InGa$_{5}$AsSb$_{5}$ in P3m1, +1.2% uniaxial strain along [0001]
functional: PBEsol
energy relative to the unstrained cell: 1.078 meV/atom
uniaxial stress, positive in tension: 1.119 GPa

CaCu5-type lanthanum pentanickel in P6/mmm, +3.38% shear strain between [0001] and [11-20]
functional: PET-OMat-S (machine-learned potential)
energy relative to the unstrained cell: 3.309 meV/atom
shear stress: 2.197 GPa